Calculated properties

| compound | symmetry | functional | result |
|---|---|---|---|
| orthorhombic Br1 F8 Sb1 | Pcca | r²SCAN+rVV10 | mean Bader basin volume (Sb) 8.2 Å³; mean Bader basin volume (Br) 16.9 Å³; mean Bader basin volume (F) 15.4 Å³ |
| rhombohedral Rh7 Sr3 Zn2 | R-3m | r²SCAN | mean Bader basin volume (Sr) 16.8 Å³; mean Bader basin volume (Rh) 20.0 Å³; mean Bader basin volume (Zn) 13.3 Å³ |
| orthorhombic Pd5 Pt1 Sc6 | Immm | r²SCAN | mean Bader basin volume (Sc) 10.7 Å³; mean Bader basin volume (Pd) 24.4 Å³; mean Bader basin volume (Pt) 27.4 Å³ |
| orthorhombic Cu2 Mg8 Pd1 | Immm | r²SCAN | mean Bader basin volume (Mg) 7.8 Å³; mean Bader basin volume (Pd) 52.6 Å³; mean Bader basin volume (Cu) 43.5 Å³ |
| Cs2CaMnF6 | Fm-3m | r²SCAN+U | mean Bader basin volume (Cs) 30.8 Å³; mean Bader basin volume (Ca) 11.6 Å³; mean Bader basin volume (Mn) 10.0 Å³; mean Bader basin volume (F) 14.9 Å³ |
| tetragonal Al2 Ge1 Se1 | I-42d | r²SCAN | mean Bader basin volume (Al) 8.7 Å³; mean Bader basin volume (Ge) 40.3 Å³; mean Bader basin volume (Se) 37.0 Å³ |
| tetragonal Cu3 Sc2 Y1 | P4/mmm | r²SCAN | mean Bader basin volume (Y) 16.6 Å³; mean Bader basin volume (Sc) 11.7 Å³; mean Bader basin volume (Cu) 23.0 Å³ |
| tetragonal In1 Mg1 Ni2 | P4/mmm | r²SCAN | mean Bader basin volume (Mg) 5.4 Å³; mean Bader basin volume (Ni) 17.1 Å³; mean Bader basin volume (In) 17.9 Å³ |